{"compound": "Ag4SiGeS6", "space_group": "Cm", "system": "at 8 GPa", "method": "TPSS", "remark": "doubtful", "me* [mₑ]": 0.45}
{"compound": "PtSn4S10", "space_group": "P-3m1", "method": "HSE", "theoretical lowest direct bandgap [eV]": 2.205}
{"compound": "potassium nickel sulfide KNi2S2", "space_group": "I4/mmm", "method": "SevenNet-l3i5 (machine-learned potential)", "VRH shear modulus G [GPa]": 7.07, "E_VRH [GPa]": 18.84, "stiffness matrix element C11 [GPa]": 42.78, "stiffness matrix element C12 [GPa]": 20.40, "stiffness matrix element C13 [GPa]": 9.06, "stiffness matrix element C33 [GPa]": 21.45}
{"compound": "Ru4ZnGa5 intermetallic", "space_group": "P4/mmm", "method": "DFT-LDA", "density of states within about 0.2 eV of the Fermi energy [states/eV per atom]": 0.575}
{"compound": "barium magnesium rhodium oxide Ba3MgRh2O8", "space_group": "P-3m1", "method": "r²SCAN", "theoretical bandgap energy [eV]": 0.00}
{"compound": "Sc2FeCo intermetallic", "space_group": "P4/mmm", "method": "SCAN", "magnetic moment per atom [Bohr magnetons per atom]": 0.42}
{"compound": "lead mercury sulfide PbHgS2", "space_group": "P3m1", "system": "at a pressure of 2 GPa", "method": "GGA-PBEsol", "theoretical lowest direct bandgap [eV]": 0.923}
{"compound": "C6H8P2", "space_group": "P21/c", "method": "r²SCAN+D4", "theoretical bandgap energy [eV]": 1.51}